DFT results

formula & space group & case & functional & remark & result \\
\hline
bare Si0.5Ge0.5(100), with buckled dimers (p(2×2)) & - & reacted WF6 (split into F5W (on Ge and Si) and F (on Si)), coverage 0.82 per nm² & r²SCAN on r²SCAN+rVV10 geometries & one random arrangement of the alloy; other products may be lower & ΔVL on adsorption with respect to the adsorbate-free substrate 0.55 eV \\
adsorbate-free monoclinic WO₃(001) & - & reaction N2H4 → NHNH2* + H* (dissociative adsorption), 1.08 nm² cell & r²SCAN+rVV10 & this method missed its lab check on barriers; charge probably enters the slab's conduction band, so it's sensitive to the k-mesh and method & activation barrier from the adsorbed state 1.09 eV; E_TS − E(separated reactants) -0.61 eV; reverse reaction barrier 0.06 eV; maximum uphill energy along the reaction pathway, from any state to any later one 1.09 eV \\
In-Ga-O in the amorphous phase (In:Ga at. ratio 1:5) & - & O atom (neighbours Ga at 1.81 Å (which has 4 O), Ga at 2.03 Å (6 O), Ga at 2.05 Å (5 O), Ga at 2.19 Å (5 O); 2.34 Å from the defect) at an O vacancy (charge +2; the missing O was bonded to 3 Ga; nearest metals Ga at 2.1 Å, Ga at 2.5 Å, Ga at 2.8 Å, Ga at 3.1 Å and Ga at 3.2 Å) & r²SCAN with a full core hole & such values missed their lab check; a learned potential made the glass & O K-edge XANES onset shift (same atom, with defect minus without) -0.55 eV; O K-edge NEXAFS centroid shift referenced to the same atom without the defect -0.33 eV \\
Al₇BN₈ & #8 & Pt_B defect, an ordered alloy & r²SCAN & - & minimum Pt–N interatomic distance in charge state -2 2.16 Å; Pt dopant offset from the lattice site at q = -2 0.46 Å; minimum Pt–N interatomic distance in charge state -3 2.16 Å; Pt dopant offset from the lattice site at q = -3 0.62 Å \\
perovskite (BaZrO₃)_8 cell with Gd occupying 2 of the Ba positions and 1 more left vacant & - & lowest arrangement found, stress-free, space group Pmm2, pseudocubic axes a ≤ b ≤ c & PBEsol & the same calculation in PBEsol on the r2SCAN+rVV10 structure missed its lab check & clamped-ion permittivity ε_∞,a 4.78; electronic dielectric constant ε_∞ along b 4.89; optical dielectric constant along the c axis 4.87 \\
polar o-phase (Pca21) ZrO₂ (111) film with 6 layers of metal ions and vacuum on both sides & - & polar axis c, with 1 × (OH⁻ added on the positive face and H⁺ added on the negative face), doped with 2 La for Zr and 1 O vacancy per 46 Å² cell, dopants in the outermost cation layer at the polarization's positive face & r²SCAN+rVV10 & not checked against measurements & mean doping-induced bond-vector change in cation layer 1 from the positive polar face 0.53 Å; mean doping-induced bond-vector change in cation layer 2 from the positive polar face 0.13 Å; mean doping-induced bond-vector change in cation layer 3 from the positive polar face 0.03 Å; mean doping-induced bond-vector change in cation layer 4 from the positive polar face 0.01 Å; mean doping-induced bond-vector change in cation layer 5 from the positive polar face 0.00 Å; mean doping-induced bond-vector change in cation layer 6 from the positive polar face 0.00 Å \\
clean NiSi(010) (Pnma setting, b the shortest axis) & - & I atom (bonded to 2 Ni of the surface) of reacted HfI4 (split into HfI2 (on Ni and Si), I (on Ni) and I (on Si)), coverage 0.89 per nm² & PBEsol ΔSCF on r²SCAN+rVV10 geometries & not checked against measurements; the thin slab distorts; the surface is metastable, as it has a lower form; other products may be lower & ΔBE(I 3d5/2) vs. I bonded to Hf in HfI₄(g) (adsorbate-free surface work function Φ added) -2.58 eV \\
monoclinic HfO2 & P21/c & La on Hf's site next to S on O's site, charge 0, spin 1/2, on the O site with 3 Hf at a mean 2.08 Å, about C1 symmetry, nucleus: Hf with 7 O at 2.05 to 2.26 Å and 1 S at 2.74 Å, 2.74 Å from the atom with the most spin & HSE06 & this charge is never the stable one; the isotropic part lacks core polarization & ¹⁷⁷Hf isotropic hyperfine parameter a_iso -11.0 MHz; ¹⁷⁷Hf anisotropic hyperfine parameter b (A∥ = a + 2b) 0.32 MHz \\
single Ir interstitial in borosilicate glass containing four B per 15 Si atoms & - & charge -1, Fermi level at mid-gap, mean over cells' lowest sites & PBEsol on r²SCAN geometries & not checked against measurements; the glass is a bond-switching model & solution energy with respect to elemental bulk Ir 5.85 eV; dissolution energy with respect to a free Ir atom -2.53 eV \\
cubic indium oxide & - & Niᵢ defect, charge +2, 2 unpaired electrons & HSE06 & - & Ni–O interatomic distance (3 closest O neighbours) 2.09 Å; longitudinal force constant Φ_L(Ni–O) for the 3 O atoms nearest to Ni 2.6 eV/Å²; Ni–O distance (4th to 6th nearest O atoms) 2.26 Å; Ni–O stretching force constant for the 4th to 6th nearest O atoms -0.5 eV/Å²; nearest-neighbor Ni–In distance 2.58 Å; radial force constant of the shortest Ni–In pair 6.0 eV/Å² \\
hydroxyl-terminated α-Al₂O₃(0001) (bridging OH, 15.3 nm⁻²) & - & ordered monolayer of the silanetriol C6H7F9O3Si (O-H* + R-Si(OH)3 → O-Si(OH)2R* + H2O, R = 1H,1H,2H,2H-perfluorohexyl), 2.56 molecules per nm², 1 per cell & r²SCAN+rVV10 on rev-vdW-DF2 geometries & this kind of calculation missed its lab check; such changes were mostly too negative; the silanes aren't cross-linked & ΔWF upon coating (vacuum-level offset, band bending not included) 0.91 eV \\
substitutionally Mo-doped Zn₂SnO₄ (P₄₁₂₂) (25% of Sn sites, 3.1×10²¹ cm⁻³) & - & periodic array of neutral dopants, at the undoped r2SCAN lattice, no spin-orbit coupling & HSE06 on r²SCAN geometries & not checked against measurements & calculated average energy above E_v of the dopant-induced gap band in the majority-spin channel 1.79 eV; calculated E_min − E_VBM for the majority-spin impurity band in the gap 1.65 eV; calculated top of the majority-spin in-gap impurity band relative to the VBM 1.92 eV; occupancy of the majority-spin in-gap impurity band 100 %; Mo contribution to the majority-spin impurity band in the band gap 71 %; combined contribution of the sites adjacent to the Mo dopant to the spin-majority defect band in the gap 18 % \\
beta-Si3N4 & P63/m & Al on Si's site next to Si on N's site, on the N site with 3 Si neighbours at a mean 1.74 Å, net spin 0 μB at charge 0 and 1 μB at charge -1, in a metastable form at charge 0 & r²SCAN & one charge is never the lowest (negative U); the pair isn't bound at some charges; this method missed its lab check & ε(0/-) − E_v 2.38 eV; E_c − ε(0/-) 2.61 eV \\
tetragonal germanium dioxide & - & Si_Ge–V_Ge complex, charge -3, spin 1/2, about C1 symmetry, nucleus: Ge with 6 O at 1.88 to 1.93 Å, 3.16 Å from the atom with the most spin & DD-PBE0 on HSE06 geometries & - & nuclear quadrupole coupling constant C_Q of ⁷³Ge 17.3 MHz; atomic spin population (Voronoi partitioning) -0.001 electrons \\
InAl3As4 & P-43m & Na on In's site, an ordered alloy & r²SCAN & - & minimum Na–As interatomic distance in charge state 0 2.71 Å; Na dopant offset from the lattice site at q = 0 0.24 Å; minimum Na–As interatomic distance in charge state -1 2.66 Å; Na dopant offset from the lattice site at q = -1 0.21 Å; minimum Na–As interatomic distance in charge state -2 2.64 Å; Na dopant offset from the lattice site at q = -2 0.02 Å \\
α-quartz SiO2 & P3221 & C on Si's site next to interstitial Li, charge 0, spin 1/2, about C1 symmetry & DD-PBE0 on HSE06 geometries & - & combined contribution of all carbon atoms to the net spin magnetisation 0.69 electrons; combined contribution of all lithium atoms to the net spin magnetisation 0.01 electrons; combined contribution of all oxygen atoms to the net spin magnetisation 0.28 electrons; combined contribution of all silicon atoms to the net spin magnetisation 0.02 electrons \\